Calculated properties

Crystal	Space group	Case	Functional	Remark	Result
gaseous CHFBr2	-	name: dibromofluoromethane	binary-encounter-Bethe (BEB) theory on G0W0 levels//ωB97X-D3(BJ)	this method missed its lab check	maximum total electron ionization cross section σ_max 11.2 Å²
bare m-HfO2(-111) surface	-	F atom (bonded to Si, and to Hf of the surface; F-Si 1.80 Å, F-surface Hf 2.19 Å) of intact adsorbed SiF4, adsorbate coverage of 0.76 per nm²	PBEsol ΔSCF on r²SCAN+rVV10 geometries	not checked against measurements; at best metastable, as a reacted form is lower	F 1s core-level shift (CLS) from the line of F bound to Si in gas-phase SiF4 -3.72 eV
Si2CN4	Aea2	silicon-site molybdenum	r²SCAN with HSE06 band edges	less sure for a partly filled d or f shell; the host's gap may be too narrow	(+2/+1) CTL above the VBM 1.00 eV; (+2/+1) CTL below the CBM 4.77 eV; (+1/0) CTL above the VBM 2.20 eV; donor ionization energy (+1/0) 3.57 eV; acceptor ionization energy (0/−1) 3.84 eV; (0/−1) CTL below the CBM 1.93 eV
Ca and Hf co-doped wurtzite AlN (8.33% and 8.33% of cation sites, respectively)	-	(0001) epitaxial film, biaxial strain of 0%, alloy modelled by one Al40Ca4Hf4N48 SQS, spatially uniform P reversal passing through hexagonal BN-like layers	DFT (LDA)	not checked against measurements	ferroelectric switching energy barrier 325.5 meV per formula unit; ΔE between final and initial polarization states, E_final − E_initial, with dopants kept on their original sites 15.1 meV per formula unit; switched charge density along c divided by two (P_s) 123.2 μC/cm²
CpH adsorbed on Al/Cu-terminated θ-CuAl2(101)	-	-	detailed balance with unit sticking on r²SCAN+rVV10//rev-vdW-DF2	the same calculation in rev-vdW-DF2 missed its lab check on binding energies	lg(k_des/s⁻¹) at T = 200 °C 8.5; lg(k_des/s⁻¹) at T = 300 °C 10.1; lg(k_des/s⁻¹) at T = 400 °C 11.2
B-Nb2O5	C2/c	interstitial P	DD-RSH-CAM	a lower state may be missing; this method missed its lab check	(+4/+2) CTL below the CBM 0.49 eV; (+2/+1) CTL below the CBM 0.47 eV
a-SiO2 with 4.1 OH/nm²	-	reaction O-H* + O-POCl2* → (O)2POCl* + HCl (later ligand exchange; following O-H* + POCl3 → O-POCl2* + HCl; the grafted P is bonded to one O of the surface), 1.45 nm² slab cell	transition-state theory on ωB97M-V//r²SCAN+rVV10 with a CCSD(T) cluster correction	r2SCAN+rVV10 missed its lab check on barriers; one patch of a glass that a learned potential made	log10 of k in 1/s for the activated step at a temperature of 100 °C -15.9; log10 of k in 1/s for the activated step at a temperature of 200 °C -10.1; log10 of k in 1/s for the activated step at a temperature of 300 °C -6.3; log10 of k in 1/s for the activated step at a temperature of 400 °C -3.7
aqueous conversion of [Ce(C2H3O2)(OH)(H2O)6]²⁺ (tricapped trigonal prismatic, singlet, ligand bound by 2 carboxyl O) to [Ce(C2H3O2)(OH)(H2O)5]²⁺ (dodecahedral, singlet, ligand bound by 2 carboxyl O)	-	balanced by liquid water; ligand, in any protonation state: acetate	r²SCAN-D4/SMD//B3LYP-D4 with no outer waters	not checked against measurements	standard Gibbs free energy change at 25 °C -1.7 kJ mol⁻¹
Mg and Hf co-doped wurtzite Al0.75Sc0.25N (4.17% and 4.17% of cation sites, respectively)	-	σ = 0, Al32Sc12Hf2Mg2N48 SQS (one configuration), lowest path found for P reversal of 48 f.u., no constraint on the path	HSE06 on r²SCAN+rVV10 geometries	not checked against measurements	ferroelectric switching energy barrier 65.5 meV per formula unit
AbA CaC AbA stacked MoS2/MoS2/WS2 heterostructure with WS2 on top	-	site letters run upward, cations lowercase and anions uppercase, layers constrained to equal in-plane lattice constants	optB86b-vdW	not checked against measurements; this method probably binds layers somewhat too strongly	interlayer binding energy per interface 25.12 meV/Å^2
a-InGaZnO4 with 6.9 OH/nm²	-	etch step *Zn + *OH + HF(g) → *Zn-F + H2O(g) (HF turning OH into H2O, with its F going to Zn), lateral cell area of 1.16 nm²	r²SCAN+rVV10	not checked against measurements; one patch of a glass that a learned potential made; the saddle covers only part of the step; the surface is metastable, as it has a lower form	E_a from the adsorbed state 0.03 eV; saddle-point energy relative to the separated reactants -0.94 eV; reverse reaction barrier with the products still adsorbed 0.39 eV
ZrC	Fm-3m	iridium at an interstitial site	DFT (r2SCAN)	not checked against measurements; it pushes an atom of C off its site	dissolution energy of Ir, referenced to bulk Ir 6.97 eV
a-Al2O3 (7.2 OH/nm²)	-	C atom (bonded to H and 2 C) of intact adsorbed 2,2,6,6-tetramethyl-3,5-heptanedione (enol), adsorbate coverage of 0.45 per nm²	r²SCAN ΔSCF on r²SCAN+rVV10 geometries	its lab check passed, but had no case like this; one small patch, and a learned potential made the glass; the surface is metastable, as it has a lower form	C 1s core ionization energy (relative to the vacuum level of the surface with no adsorbate, calibrated using one experimental peak) 290.05 eV
α-Ga2O3 (R-3c) doped with Ta on 1.56% of the Ga sites (6.5×10²⁰ cm⁻³)	-	dopants neutral and periodically arranged, cell fixed at undoped r2SCAN, Wyckoff site symmetry 1, no SOC	TASK on r²SCAN geometries	not checked against measurements; another form is close in energy, and other methods may prefer it; dopant states pin the Fermi level, so the carrier count is an estimate	valence-band shift ΔE_v relative to the undoped crystal, aligned at the host cores -0.028 eV; retained spectral weight at the valence band maximum (VBM) 97 %; tantalum character of the valence band edge 0.0 %; VB edge exchange splitting (minority spin minus majority spin) 0.001 eV; CBM energy of the doped crystal relative to the pristine CBM, after alignment at the host cores 0.008 eV; conduction-band-edge spectral weight after doping 99 %
otherwise unpassivated InN(10-10) surface	-	reaction Al(CH3)2* → AlCH3* + CH3* (decomposition of an adsorbed fragment; the group's CH3 moves to a surface In atom that is three or more bonds from its site, and its Al atom bonds to a surface N atom that is two bonds from its site) at two bonded surface atoms (In-H and N-Al(CH3)2), 1.61 nm² slab cell	transition-state theory on HSE06-D3(BJ)//r²SCAN+rVV10	r2SCAN+rVV10 missed its lab check on barriers	log10 k (s⁻¹) for barrier crossing starting from an intermediate, 400 °C 11.6; log10 k (s⁻¹) for barrier crossing starting from an intermediate, 550 °C 11.8; log10 k (s⁻¹) for barrier crossing starting from an intermediate, 700 °C 11.9
As substituting for one Ti atom at a depth of 0.2 Å in Si/Ti-terminated Ti5Si3(0001)	-	-	BEEF-vdW on rescaled rev-vdW-DF2 geometries	the same calculation in rev-vdW-DF2 missed its lab check on pure metals; a whole plane shifted sideways, so it may depend on the slab's size	formation energy of substitutional As at the Ti site relative to AsH3(g) − 3/2 H2(g) and Ti(s) -0.60 eV; segregation energy ΔE_seg referenced to a like site 5.1 Å beneath the surface (negative values favour this site) -1.87 eV
In-Ga-Zn oxide (amorphous, 1:4:1 metal atomic ratio)	-	O atom (neighbours Ga at 1.85 Å (which has 4 O), Ga at 1.98 Å (5 O), In at 2.20 Å (6 O), Zn at 2.24 Å (5 O)), quenched sample no. 3, free of defects	r²SCAN ΔSCF	not checked against measurements; a learned potential made the glass	O 1s XPS binding energy shift vs. the mean over O atoms in the defect-free film 0.46 eV
aqueous reaction of the HF2⁻ anion with Zn(OH)(H2O)2-OSn(OH)3 (a model cluster for oxides of In, Ga, Zn or Sn, including IGZO and ITO) that breaks the Zn-O bond	-	3 additional explicit waters, etchant concentration 1 mol/L, via initial coordination of the entering group to the metal	ωB97M-V/SMD//B3LYP-D4	this method missed its lab check; the metal has fewer neighbors than in many solids, so may react far more easily than its film; the metal may hold too few waters; ωB97M-V's barriers on metals are below measured ones; forms with a further bridge, which can be much lower, were left out	Gibbs free energy of activation ΔG‡ at 25 °C for the greatest climb from the reactants or any previously reached minimum 39.4 kJ mol⁻¹; log10 k (Eyring, per bond, k in s⁻¹, 25 °C, 1 M etchant) 5.9
bare Cu2O(111)	-	surface Cu atom (bonded to O, and to F of the adsorbate; 0.7 Å below the adsorbate-free surface's top heavy atom) beside reacted HF (split into F (on Cu) and H (on O)), coverage 0.81 per nm²	r²SCAN ΔSCF on r²SCAN+rVV10 geometries	its lab check passed, but had no case like this; another termination may be more stable; the surface is metastable, as it has a lower form; includes a rearrangement of the slab; other products may be lower; less sure for a transition metal in a compound	Cu 2p3/2 relative binding energy (substrate line set to zero) -0.04 eV; initial-state Cu 2p3/2 chemical shift referenced to the substrate signal -0.23 eV; final-state contribution to the Cu 2p3/2 core-level shift relative to the substrate peak 0.19 eV
clean C54 TiSi2(001) surface	-	C atom (in CH3Cl2Si; bonded to 3 H and Si) of reacted SiMeCl3 (split into CH3Cl2Si (on Si and Ti) and Cl (on Ti)), adsorbate coverage of 0.64 per nm²	r²SCAN+rVV10	the thin slab distorts; the surface is metastable, as it has a lower form; other products may be lower	carbon–hydrogen bond length 1.09 Å; carbon–silicon bond length 1.86 Å; height relative to the topmost heavy atom of the surface before adsorption 4.1 Å
wurtzite AlN	-	aluminum-site nickel, charge -2, spin 1/2, about Cs symmetry, nucleus: Al with 4 N at 1.83 to 1.91 Å, 3.1 Å from the atom with the most spin, mean of 2 alike	r²SCAN on HSE06 geometries	the isotropic part lacks core polarization	isotropic component of the aluminum-27 hyperfine interaction 5.13 MHz; axial part b of the aluminum-27 hyperfine interaction (A∥ = A_iso + 2b) 0.61 MHz
W	Pm-3n	beryllium at an interstitial site	DFT (r2SCAN)	-	Bader charge on Be 1.19 e; atomic magnetic moment of beryllium 0 μ_B; defect relaxation volume 9.5 Å³; d_min(Be-W) 2.02 Å
clean (0001) surface of ruthenium	-	band of the antisymmetric deformation of CH3 bonded to N (the lower in wavenumber of 2 such; 2 modes per cell) at the reacting site before the step NMe2* → MeN=CH2* + H* (earlier: NMe2 is adsorbed alone), lateral cell size 1.0 nm²	r²SCAN+rVV10	such values missed their lab check in r2SCAN+rVV10	harmonic frequency ω of the band's lowest-frequency mode 1357 cm^-1; harmonic frequency ω of the band's highest-frequency mode 1378 cm^-1
one N guest atom on free-standing monolayer 1H-MoS2 in which one S of the top face is swapped for O	-	where it ends up when dropped from above	RPBE-D3(0) on r²SCAN+rVV10 geometries	-	total magnetic moment 1 μ_B